r²SCAN shifted to the HSE06 gap + spin-orbit coupling predicts that RbTl3I4 [Cmmm] has a calculated optical absorption onset relative to Eg of 0.08 eV, a direct absorption onset at α = 10 μm⁻¹ of 3.20 eV, an optical absorption coefficient for vertical transitions at a wavelength of 589 nm of 0.00 per μm and an ideal PCE at 0.5 μm absorber thickness (direct transitions only) of 11.9 %.